Computed values

formula & system & theory & remark & result \\
\hline
gaseous Ta(NEtMe) & name: (ethylmethylamido)tantalum & ωB97X-D3(BJ) & - & ZPE correction 3.007 eV \\
gaseous Ni(OAc)2⁺ & doublet, cation of: bis(acetato)nickel & ωB97X-D3(BJ) & - & ZPE correction 2.838 eV \\
gaseous FeH2(CO)4⁻ & doublet, rearranged, anion of: tetracarbonyldihydridoiron & ωB97X-D3(BJ) & - & ZPE correction 1.339 eV \\
gaseous V(OH)4⁻ & triplet, anion of: tetrahydroxovanadium & ωB97X-D3(BJ) & - & ZPE correction 1.382 eV \\
gaseous SiMe2(OtBu)⁻ & singlet, anion of: (tert-butoxo)dimethylsilicon & ωB97X-D3(BJ) & - & ZPE correction 5.396 eV \\
gaseous IrMe2⁺ & triplet, cation of: dimethyliridium & ωB97X-D3(BJ) & - & ZPE correction 1.952 eV \\
gaseous ZrCl3(OMe)⁻ & doublet, anion of: trichloro(methoxo)zirconium & ωB97X-D3(BJ) & - & ZPE correction 1.201 eV \\
gaseous GaFCl2 & name: dichlorofluorogallium & ωB97X-D3(BJ) & - & ZPE correction 0.129 eV \\
gaseous MoO2(acac)⁻ & triplet, anion of: (acetylacetonato)dioxomolybdenum & ωB97X-D3(BJ) & a ground state's spin is unsure & ZPE correction 3.190 eV \\
gaseous YF3 & name: yttrium trifluoride & ωB97X-D3(BJ) & - & ZPE correction 0.128 eV \\
gaseous GeCl3Br & name: bromotrichlorogermane & ωB97X-D3(BJ) & - & ZPE correction 0.150 eV; smallest harmonic wavenumber 111 1/cm; highest vibrational frequency in the harmonic approximation 476 1/cm \\
gaseous SbF2⁺ & singlet, cation of: antimony difluoride & ωB97X-D3(BJ) & - & ZPE correction 0.107 eV \\